DFT results

compound & space group & case & theory & remark & specific surface energy [J m⁻²] & lab value \\
\hline
ZrPtSi & Pnma & (001) surface, 15.2 Å film & PET-OMAD-S (machine-learned potential) & - & 2.37 & - \\
RhRu2 & P-3m1 & (10-10) surface, 11.7 Å film & DFT (LDA) & - & 3.57 & - \\
alpha-Ga2O3 & R-3c & (0001) surface, 11.2 Å film & DFT-r2SCAN & - & 1.27 & - \\
CaCo2As2 & I4/mmm & (101) surface, 11.0 Å film & PET-OMat-S (machine-learned potential) & - & 0.88 & - \\
rhombohedral silicon carbide & R3̄m, rhombohedral & (112̄0) surface plane, 7.7 Å thin film & DFT (LDA) & doubtful: it includes the strain energy of another functional's geometry & 2.74 & SiC (hexagonal, P63mc): mean surface energy 3 J/m² \\
2-manganese tetraphosphide & P1̄, triclinic & (010) surface plane, 16.1 Å thin film & MACE-MPA-0 (machine-learned potential) & - & 0.76 & - \\
hcp Co & P63/mmc & (0001) surface, 13.9 Å film & DFT-PBEsol & - & 2.53 & Co (β (HCP), P63/mmc): mean surface energy 2.1 J/m² \\
WMo & Cmmm & (010) surface, 13.5 Å film & optB88-vdW & doubtful: it includes the strain energy of another functional's geometry & 3.22 & - \\
orthorhombic NbIrGe & Pnma, orthorhombic & (010) surface plane, 7.8 Å thin film & revPBE & doubtful: it includes the strain energy of another functional's geometry & 2.13 & - \\
tetragonal WGeSi & I4mm, tetragonal & (100) surface plane, 4.9 Å thin film & WC & doubtful: it includes the strain energy of another functional's geometry & 2.36 & - \\
TiNbRu2 & P4/mmm & (110) surface, 6.6 Å film & DFT-PBE & - & 2.28 & - \\
Ba3SrBi2 & Immm & (100) surface, 8.0 Å film & DFT-PBE & - & 0.40 & - \\